- LiBGeO₄ (I-4), (100) facet, 6.8 Å film: DFT (PBEsol) electron affinity χ 3.3 eV
- BiSbTe3 (R3m), sheet, 1 layer: rev-vdW-DF2 electron affinity χ 4.5 eV